DFT results

- Al1 K1 Si1 in P6_3/mmc: M05-2X theoretical smallest direct gap 2.893 eV
- H4 Lu2 S2 Sr1 in I4/mmm: r²SCAN+D3(BJ) theoretical smallest direct gap 2.106 eV
- Ag3 As2 O8 Sc1 in C2/m: M06-2X theoretical smallest direct gap 6.272 eV
- Cd1 Mg1 S1 Se1 in P3m1: LDA theoretical smallest direct gap 1.342 eV
- Al2 As1 P1 in P-4m2: r²SCAN0 theoretical smallest direct gap 3.041 eV
- Ba1 Hf1 O8 Sb2 in C2/m, keeping the BaHfAs2O8 lattice: HISS theoretical smallest direct gap 5.168 eV
- F6 Ra1 Sn1 in R-3, at a pressure of 6 GPa: SOGGA11-X theoretical smallest direct gap 10.14 eV
- tristrontium aluminate in I4/mmm, -0.8% (001) biaxial strain: HSE06 theoretical smallest direct gap 3.735 eV; vs lab value: unstrained Sr3Al2O6 (Pa-3): band gap = 6.3 eV
- Mg1 O4 Sn3 in Pmm2: evGW@r²SCAN theoretical smallest direct gap 2.879 eV
- α-rhombohedral boron, [11-20] axis strained by +2.25%, remaining dimensions unchanged: HSE06 theoretical smallest direct gap 2.758 eV; vs lab value: B (amorphous): smallest direct gap = 1.38 eV (film, from spectral dependence of imaginary permittivity, optical constants)
- Li2 Rb1 Sb1 in Fm-3m: HSE12 theoretical smallest direct gap 2.326 eV, hole mass (harmonic mean over directions) 0.245 m_e, elastic constant C11 61.36 GPa, elastic constant C12 7.10 GPa, elastic constant C44 -1.59 GPa
- CdSnZn2Te4 in I-4: HSE06 theoretical smallest direct gap 1.850 eV
- Ga1 In5 P6 in P3m1: B3PW91 theoretical smallest direct gap 1.616 eV
- Na2 S3 Sc2 Te1 in C2, keeping the Na2Al2S3Te lattice: r²SCAN theoretical smallest direct gap 2.814 eV
- Cd4 Se5 Sn1 in I-4, +3% (001) biaxial strain: LDA (VWN) theoretical smallest direct gap 1.320 eV
- barium metatantalate in P-31m: HISS theoretical smallest direct gap 6.959 eV; vs lab value: BaTa2O6 (tetragonal, P4/mbm): band gap = 3.8 eV